We ran DFT-r2SCAN on BiSbO2S (Cmcm) and found that its volume is 17.0 Å³ per atom.

When GaSb(PO4)2 (C2) is calculated with DFT-r2SCAN, the formation energy is -2.14 eV per atom.

We ran DFT-r2SCAN on SrMg2N2 (P-3m1) and found that its electron effective mass is 0.39 electron masses.

When CuInGe2P4 (I-4) is calculated with DFT-HSE06, the magnetic moment is 0.00 μB per atom.

When Li4PdBi5 (P4/mmm) is calculated with r2SCAN+rVV10, the highest plasma frequency of any direction is 8.26 eV and the difference between the highest and the lowest plasma frequency is 5.61 eV.

We ran DFT-r2SCAN on CuC4N3 (Ima2) and found that its volume is 14.2 Å³ per atom.

We ran DFT-HSE06 on CsTl2BiF6 (Pmmm) and found that its calculated least direct gap is 4.20 eV, its density is 6.93 g/cm³ and its energy above competing phases is 58 meV/atom.

When Rb2MnCl6 (Fm-3m) is calculated with r2SCAN+U+rVV10, the density-of-states mass of the electrons is 1.36 mₑ, the electrons' least distance to the next band, among the states near their edge is 0.29 eV, the electron mass in the lightest direction is 1.28 mₑ, the electron mass in the heaviest direction is 1.28 mₑ, the electrons' distance to the next band at their edge is 0.40 eV and the density-of-states mass of the holes is 7.11 mₑ.

We ran r2SCAN with independent particles and HSE06's gap on Sc2Hf2O7 (Amm2) and found that its Abbe number is 41.3.

When vacancy-ordered double perovskite K2TiCl6 (Fm-3m) is calculated with DFT-HSE06, the calculated band gap is 3.39 eV.

We ran r2SCAN+rVV10 on WNSCl (C2) and found that its volume is 19.0 Å³ per atom.

When NaBaInAs2 (C2/m) is calculated with DFT-HSE06, the magnetic moment is 0.00 μB per atom.